CuLiNa2Se2 (P-6m2, No. 187), +0.5% biaxial strain in the (0001) plane; GGA-PBEsol; a-axis length 4.176 Å; c-axis length 7.858 Å; ρ_calc 3.839 g/cm3; mean nearest-neighbour distance 2.640 Å; shortest Na–X distance (X in the first shell) 3.099 Å; maximum first-shell Na–neighbour separation r_max 3.122 Å
B2NP (Pmm2, No. 25), at 0.5 GPa; PBE+D3(BJ); a-axis length 2.823 Å; b-axis length 6.639 Å; c-axis length 5.029 Å; ρ_calc 2.347 g/cm3; mean nearest-neighbour distance 1.556 Å; shortest B–X distance (X in the first shell) 1.448 Å
ordered Al0.5In0.5Sb (P-4m2, No. 115), -0.75% uniaxial strain along [001]; LDA; a-axis length 4.463 Å; c-axis length 6.232 Å; ρ_calc 5.155 g/cm3; mean nearest-neighbour distance 2.695 Å; shortest Al–X distance (X in the first shell) 2.667 Å; maximum first-shell Al–neighbour separation r_max 2.667 Å
N3NbTaTi (Imm2, No. 44); r²SCAN; a-axis length 3.060 Å; b-axis length 4.344 Å; c-axis length 9.339 Å; ρ_calc 9.730 g/cm3; mean nearest-neighbour distance 2.138 Å; shortest Ta–X distance (X in the first shell) 2.166 Å
InS (C2/m), +1% biaxial strain in the (001) plane; PBE+D3(BJ); a-axis length 11.81 Å; b-axis length 4.013 Å; c-axis length 4.153 Å; ρ_calc 5.308 g/cm3; mean nearest-neighbour distance 2.556 Å; shortest In–X distance (X in the first shell) 2.556 Å [observed: unstrained InS (Pnnm): density 5.18 g/cm³]
PdTa2S5Se, sheet, +3% uniaxial strain along a shortest lattice vector; GGA-PBEsol; a-axis length 3.346 Å; b-axis length 18.06 Å; mean nearest-neighbour distance 2.407 Å; z_max − z_min of the atomic positions 3.571 Å; shortest Pd–X distance (X in the first shell) 2.314 Å; maximum first-shell Pd–neighbour separation r_max 2.438 Å
ordered ScIn0.5Ga0.5O3 (R3, No. 146), -1.2% uniaxial strain along [11-20]; GGA-PBEsol; a-axis length 5.276 Å; c-axis length 14.23 Å; ρ_calc 5.424 g/cm3; mean nearest-neighbour distance 2.011 Å; shortest In–X distance (X in the first shell) 2.118 Å; maximum first-shell In–neighbour separation r_max 2.282 Å
Mo2NbS8W (P-6m2, No. 187); PBE+D3(BJ); a-axis length 3.186 Å; c-axis length 24.00 Å; ρ_calc 5.705 g/cm3; mean nearest-neighbour distance 2.417 Å; shortest W–X distance (X in the first shell) 2.414 Å; maximum first-shell W–neighbour separation r_max 2.414 Å
ordered Ti2In0.5Al0.5C (P-6m2, No. 187), +3% biaxial strain in the (0001) plane; GGA-PBEsol; a-axis length 3.167 Å; c-axis length 13.65 Å; ρ_calc 5.005 g/cm3; mean nearest-neighbour distance 2.335 Å; shortest C–X distance (X in the first shell) 2.125 Å; maximum first-shell C–neighbour separation r_max 2.140 Å
HgTm (Pm-3m, No. 221); GGA-PBE; a-axis length 3.750 Å; ρ_calc 11.64 g/cm3; mean nearest-neighbour distance 3.247 Å [observed: a = 3.632 Å (CsCl type, 298 K)]
ordered Ta2.5Nb0.5Sb (P-4m2, No. 115); r²SCAN; a-axis length 5.280 Å; c-axis length 5.267 Å; ρ_calc 14.04 g/cm3; mean nearest-neighbour distance 2.713 Å; shortest Sb–X distance (X in the first shell) 2.946 Å; maximum first-shell Sb–neighbour separation r_max 2.953 Å
S4TaW (P-6m2, No. 187), -1.5% biaxial strain in the (0001) plane; r2SCAN+D3(BJ); a-axis length 3.197 Å; c-axis length 12.34 Å; ρ_calc 7.495 g/cm3; mean nearest-neighbour distance 2.424 Å; shortest S–X distance (X in the first shell) 2.410 Å; maximum first-shell S–neighbour separation r_max 2.438 Å
AlFeLa2O6 (Fm-3m, No. 225), at 5 GPa; r²SCAN; a-axis length 7.646 Å; ρ_calc 6.786 g/cm3; mean nearest-neighbour distance 2.040 Å; shortest O–X distance (X in the first shell) 1.861 Å; maximum first-shell O–neighbour separation r_max 1.962 Å; volumetric change -2.344 %
GeSi3C3Sn (P3m1), at 1.5 GPa; rev-vdW-DF2; a-axis length 3.082 Å; c-axis length 13.61 Å; ρ_calc 4.625 g/cm3; mean nearest-neighbour distance 2.004 Å; shortest Ge–X distance (X in the first shell) 2.487 Å; maximum first-shell Ge–neighbour separation r_max 2.487 Å
InGa7Te3Se5 (P3m1); PBE+D3(BJ); a-axis length 3.924 Å; c-axis length 32.63 Å; ρ_calc 5.268 g/cm3; mean nearest-neighbour distance 2.531 Å; shortest In–X distance (X in the first shell) 2.619 Å; maximum first-shell In–neighbour separation r_max 2.635 Å
InGaAsI (P-6m2); rev-vdW-DF2; a-axis length 4.066 Å; c-axis length 19.52 Å; ρ_calc 4.592 g/cm3; mean nearest-neighbour distance 2.774 Å
Pt7PdGeSi7 (Pm); GGA-PBEsol; a-axis length 5.601 Å; b-axis length 3.593 Å; c-axis length 11.94 Å; ρ_calc 12.04 g/cm3; mean nearest-neighbour distance 2.427 Å; conventional unit cell angle β 90.02 deg
N3NbTa2 (P-6, No. 174), -1.2% biaxial strain in the (0001) plane; GGA-PBE; a-axis length 5.172 Å; c-axis length 2.941 Å; ρ_calc 12.11 g/cm3; mean nearest-neighbour distance 2.076 Å; shortest Ta–X distance (X in the first shell) 2.031 Å; maximum first-shell Ta–neighbour separation r_max 2.160 Å
Al7Co2Cu4Ni2 (P3m1, No. 156), -2.4% biaxial strain in the (0001) plane; GGA-PBE; a-axis length 3.953 Å; c-axis length 15.20 Å; ρ_calc 5.475 g/cm3; mean nearest-neighbour distance 2.423 Å; shortest Al–X distance (X in the first shell) 2.411 Å; maximum first-shell Al–neighbour separation r_max 2.945 Å
BaSrTi2O6 (P4mm); GGA-PBEsol; a-axis length 3.936 Å; c-axis length 7.933 Å; ρ_calc 5.630 g/cm3; mean nearest-neighbour distance 2.087 Å; shortest Sr–X distance (X in the first shell) 2.699 Å; maximum first-shell Sr–neighbour separation r_max 2.799 Å
Ba2CdS6Te (I4/m, No. 87); GGA-PBEsol; a-axis length 6.653 Å; c-axis length 11.60 Å; ρ_calc 4.575 g/cm3; mean nearest-neighbour distance 2.664 Å; shortest Te–X distance (X in the first shell) 2.620 Å; maximum first-shell Te–neighbour separation r_max 2.677 Å
Al3B5N8 (Pmm2, No. 25), at 6 GPa; rev-vdW-DF2; a-axis length 2.690 Å; b-axis length 5.676 Å; c-axis length 9.667 Å; ρ_calc 2.779 g/cm3; mean nearest-neighbour distance 1.520 Å; shortest N–X distance (X in the first shell) 1.378 Å
AgCe2CoIn (Pmc21, No. 26), -1% biaxial strain in the (100) plane; GGA-PBE; a-axis length 3.801 Å; b-axis length 7.640 Å; c-axis length 7.795 Å; ρ_calc 8.243 g/cm3; mean nearest-neighbour distance 2.727 Å; shortest Co–X distance (X in the first shell) 2.611 Å
Mg2CdZn3O6 (P3m1); GGA-PBE; a-axis length 3.094 Å; c-axis length 15.27 Å; ρ_calc 5.946 g/cm3; mean nearest-neighbour distance 2.169 Å